crystal; space group; method; result
RbFeF4 (rubidium iron fluoride); Pbcm, no. 57; r2SCAN+U; "largest atomic moment 4.01 μB; magnetisation 0.00 T; lead of parallel spins over the best other order -76 meV per magnetic atom"
natisite-type Li2TiSiO5; -; an optimally tuned hybrid; calculated band gap 6.44 eV
Mn-Au compound MnAu2; Pnma, no. 62; r2SCAN meta-GGA; lead of parallel spins over the best other order -42.5 meV per magnetic atom
La2MnVO6; R-3; r2SCAN+U; "density 6.43 g/cm³; energy above competing phases 9 meV/atom"
Ca2MgWO6; P21/c; HSE06 hybrid DFT; calculated band gap 4.87 eV
TlBa2NbO6 (thallium barium niobium oxide); Fm-3m, no. 225; DFT (PBE); calculated band gap 2.16 eV
Ti-Cu-Sn compound TiCuSn; P63/mmc, no. 194; r2SCAN meta-GGA; volume 16.7 Å³/atom
CmBO3; R-3c, no. 167; r2SCAN+rVV10; volume 12.9 Å³/atom
Au2CrO4 (gold chromium oxide); I41/amd, no. 141; r2SCAN+U; formation energy -0.87 eV/atom
Fe8ZnC; C2/m; r2SCAN meta-GGA; "density 7.68 g/cm³; energy above competing phases 85 meV/atom; cohesive energy 4.56 eV/atom; states at Fermi level 0.48 per eV per atom"
GdCl (gadolinium chloride); P-3m1, no. 164; r2SCAN+rVV10; volume 28.2 Å³/atom
Sr2NiMnO5; P4/mmm; r2SCAN meta-GGA; "density 5.74 g/cm³; cohesive energy 5.18 eV/atom"